Crystal  Space group  System  Theory  Remark  Result
wurtzite AlN  -  oxygen-oxygen pair (O_{N}–O_{N}), in its lowest form at each charge  HSE06  not checked against measurements  relaxation volume (charge 0) 5.2 Å³; slope of the formation energy with tensile biaxial strain in the (001) plane (charge 0) -119 meV/%; slope of the formation energy with tensile strain under uniaxial stress along [100] (charge 0, minimum over orientations) -127 meV/%; slope of the formation energy with tensile strain under uniaxial stress along [100] (charge 0, maximum over orientations) 31 meV/%
reaction Ir(acac)(CO)2(g) + 6 HCOOH(g) → Ir(s) + 13 CO(g) + 13/2 H2(g) + 3 H2O(g)  -  acac: acetylacetonate  ωB97M(2) with measured sublimation enthalpies  the same calculation in ωB97M-V missed its lab check  reaction enthalpy at 298 K 8.86 eV
α-cristobalite SiO2(101) with 4.9 NH2 per nm²  -  reaction N-H* + Si2Cl6 → N-Si(SiCl3)Cl2* + HCl (first ligand exchange; SiCl3 = trichlorosilyl), 1.63 nm² cell  HSE06-D3(BJ)//r2SCAN+rVV10  r2SCAN+rVV10 missed its lab check on barriers; a higher saddle may lie on the way; the surface is metastable, as it has a lower form  activation barrier (from the adsorbed state) 0.42 eV; transition-state energy (relative to the separated reactants) -0.64 eV; reverse barrier (from the adsorbed products) 0.27 eV; overall barrier (largest rise from any state to a later one, desorption included) 0.68 eV
amorphous InGaZnO4  -  O atom (bonded to 4 Zn; 3.02 Å from the defect) at an O vacancy (charge 0; the missing O was bonded to 3 In and 1 Zn; nearest metals In at 1.5 Å, In at 2.0 Å, In at 2.4 Å, Zn at 2.5 Å and Zn at 3.1 Å)  r2SCAN  such values missed their lab check; a learned potential made the glass  quadrupole coupling C_Q of ¹⁷O 3.33 MHz; field-gradient asymmetry η 0.13
gaseous AlH(OEt)  -  name: ethoxohydridoaluminium  binary-encounter-Bethe (BEB) theory on Hartree-Fock orbitals with an ωB97M-V threshold  not checked against measurements  electron-impact ionization rate coefficient (Maxwellian electrons, kT = 2 eV) 5.7e-16 m³/s; electron-impact ionization rate coefficient (Maxwellian electrons, kT = 3 eV) 3.2e-15 m³/s; electron-impact ionization rate coefficient (Maxwellian electrons, kT = 5 eV) 1.7e-14 m³/s; electron-impact ionization rate coefficient (Maxwellian electrons, kT = 10 eV) 7.7e-14 m³/s
neutral P atom interacting with a neutral Se atom in vacuum  -  lowest electronic state found, classical scattering by the repulsive part of the potential, P striking Se at rest, by laboratory energy  scalar-relativistic r2SCAN  not checked against measurements  nuclear stopping cross section (at 139 eV) 202 eV Å²; nuclear stopping cross section (at 418 eV) 346 eV Å²; nuclear stopping cross section (at 1392 eV) 577 eV Å²; nuclear stopping cross section (at 4177 eV) 809 eV Å²
reaction Ni(iPr-amd)2* + H* → Ni(iPr-amd)* + HiPr-amd* on Ni/Si-terminated NiSi(111)  -  HiPr-amd: N,N'-diisopropylacetamidine, iPr-amd: N,N'-diisopropylacetamidinate  rev-vdW-DF2  this method missed its lab check; the path may rise further; the barrier may be far too high, as the path may not begin at the reactant's lowest pose; only an estimate, as no saddle converged  activation barrier from the separately adsorbed reactants 1.90 eV
OH-terminated m-HfO₂(1̄11) (terminal OH: 2.3 nm⁻², bridging OH: 2.3 nm⁻²)  -  C atom (bonded to H, 2 C and Ru; one of 5 alike) of intact adsorbed (2,4-dimethylpentadienyl)(ethylcyclopentadienyl)ruthenium, coverage 0.76 per nm²  HSE06 ΔSCF on r2SCAN+rVV10 geometries  its lab check passed, but had no case like this  core-level C 1s binding energy (from the vacuum level of the adsorbate-free surface, calibrated to one measured line) 289.97 eV
W(110) (clean surface)  -  reaction [C2H3O2]* + Mo(C6H6)2 → [C2H3O2]Mo(C6H6)* + C6H6 at a full inhibitor layer of acetic acid (bound by AcOH → C2H3O2* + ½ H2; 7.4 per nm²), 1.48 nm² cell  rev-vdW-DF2//r2SCAN+rVV10  not checked against measurements; a lower path may exist; a structure isn't fully relaxed; from a constrained structure, not a true saddle  transition-state energy (relative to the separated reactants) 2.27 eV
Ruddlesden-Popper-type Ca₄Sn₃O₁₀  -  stress-free, space group P21/c, the ideal Ruddlesden-Popper cell's axes a ≤ b  r2SCAN+rVV10  the Ruddlesden-Popper cell can't hold tilts that may lower it  lattice constant a 3.968 Å; lattice constant b 3.968 Å; lattice constant c 27.619 Å; volume per formula unit 217.28 Å³
Y,Sc-codoped polar orthorhombic (Pca2_1) HfO₂ with Y on 6.25% and Sc on 6.25% of the cation sites and compensating vacancies on 3.12% of the O sites  -  stress-free, one quasi-random Hf28Y2Sc2O62 cell, uniform polarization reversal with the polar and spacer layers swapping roles  HSE06 on r2SCAN+rVV10 geometries  not checked against measurements  switching barrier 41.9 meV per formula unit
reaction GaH₃(PH₃)(g) + e⁻ → GaH₃⁻(g) + PH₃⁺(g) + e⁻  -  -  r2SCAN-D4//ωB97X-D3(BJ)  not checked against measurements  thermochemical threshold energy at 0 K 9.79 eV
β-ZrF₄(100) with one extra ZrF₄ unit  -  reaction ZrCl3* + F* + HCl(g) → ZrCl4* + HF(g) at the added Zr atom (originally bonded to 6 F), 1.54 nm² cell  RPBE//r2SCAN+rVV10  not checked against measurements; a state may be metastable  reaction energy of the ligand's uptake -0.04 eV
dissociative electron attachment to gas-phase GeF₂Cl yielding F⁻ and GeFCl  -  -  ωB97M-V//ωB97X-D3(BJ)  not checked against measurements  thermochemical threshold energy at 0 K -0.37 eV
CH₃CH₂CH₂CH* on Al/Ni-terminated NiAl(110)  -  -  RPBE//rev-vdW-DF2  the same calculation in rev-vdW-DF2 missed its lab check  formation energy (against CH4(g) and H2(g)) 4.52 eV
C⁺ + N + 2e⁻ channel in the electron ionization of gas-phase CN  -  parent molecule: cyano radical  PBE0-D3(BJ)//ωB97X-D3(BJ)  not checked against measurements  thermochemical threshold energy at 0 K 19.11 eV
bixbyite In2O3  Ia-3  Sb on In's site, charge +2, on the In site with 6 O at 2.18 Å, atom: O with 1 Sb at 2.01 Å and 3 In at 2.22 to 2.33 Å, 2.0 Å from the defect  PBEsol ΔSCF on r2SCAN geometries  such values missed their lab check  core-level O 1s binding-energy shift (relative to the perfect crystal) 1.28 eV
SiC  P6₃mc  C-site B at the C-core 90° partial (Shockley type, basal plane), 4H polytype, Burgers vector 1/3⟨1-100⟩, line along ⟨11-20⟩, glide plane (0001), core structure: glide set, with the double-period reconstruction, one defect per 12.3 Å of line  dielectric-dependent r2SCAN hybrid on r2SCAN geometries  the same calculation in r2SCAN missed its lab check in Si  binding energy to the dislocation (positive if they attract, charge -1) 1.31 eV
interstitial N at the coincidence interface of NiAl(110) with bcc Ta(110)  -  one solute atom per 0.70 nm², matched at 2:3 surface cells, rotated by 0°, Ta strained by 0.1% and 0.1%  r2SCAN  this method missed its lab check; an idealized interface, with no sites tried inside the Ta; the conductor would break within itself first  Rice-Wang change in the work of separation per solute atom (negative if embrittling) (solute on the Ta fracture surface) -0.64 eV; change in the work of separation per area (solute on the Ta fracture surface) -0.15 J/m²
cyclo[C(CH₂)CCHCHCH]* → cyclo[C(CH)CCHCHCH]* + H* on Si-terminated PtSi(011) (b < a < c)  -  -  harmonic transition-state theory on rev-vdW-DF2  this method missed its lab check on barriers  log10 of the forward rate constant in s⁻¹ (200 °C) 0.6; log10 of the forward rate constant in s⁻¹ (300 °C) 2.8; log10 of the forward rate constant in s⁻¹ (400 °C) 4.4; log10 of the backward rate constant in s⁻¹ (300 °C, per site at unit coverages) 1.0
Cu2O(100) with 5.6 bridging OH per nm² (a model of copper's native oxide)  -  MoF6 adsorbed, 1.43 nm² cell  transition-state theory on HSE06-D3(BJ)//r2SCAN+rVV10  not checked against measurements; a structure isn't fully relaxed; an electron probably moves on adsorption; its electronic state is in doubt; the adsorbed molecule is an ion  Arrhenius activation energy of molecular desorption (250 °C) 1.32 eV; log10 of the rate constant of molecular desorption in s⁻¹ (150 °C) -0.9; log10 of the rate constant of molecular desorption in s⁻¹ (250 °C) 2.2; log10 of the rate constant of molecular desorption in s⁻¹ (350 °C) 4.2; log10 of the rate constant of molecular desorption in s⁻¹ (450 °C) 5.6
Ti₂AlC  P6₃/mmc  interstitial cobalt (Coᵢ)  HSE06 on r2SCAN geometries  -  magnetic moment of Co 1.62 μB
Sn substituting for Cu at the (101)[010] symmetric tilt grain boundary in θ-CuAl2  -  one solute atom per 0.92 nm²  r2SCAN  not checked against measurements; a lower structure of the clean boundary exists  Rice-Wang change in the work of separation per solute atom (negative if embrittling) (solute at its most stable site on either fracture surface) -1.79 eV; change in the work of separation per area (solute at its most stable site on either fracture surface) -0.31 J/m²; free-surface segregation energy from a substitutional site in bulk CuAl2 (negative if bound) (solute at its most stable site on either fracture surface) -2.24 eV
neutral S atom interacting with a neutral Rb atom in vacuum  -  lowest electronic state found, spin-unrestricted  scalar-relativistic r2SCAN  -  net number of unpaired spins (1.8 Å apart) 1; net number of unpaired spins (2 Å apart) 1; net number of unpaired spins (2.2 Å apart) 1; net number of unpaired spins (2.4 Å apart) 1